Simulation summary

r²SCAN+rVV10 gives H-passivated Si(111) slab, one H per top Si atom, with 10.4 H per square nanometre adsorbed on it (1.15 nm² cell) (remark: a rebuilt layer, which a real surface needn't reach; from a provisional projection) an avg. ICOHP (Si–Si back bonds, intact), before modification, surface Si binding 1 added H of -5.54 eV and a final-state average ICOHP of the unbroken back bonds to Si of surface Si atoms having 1 added H neighbors of -5.59 eV.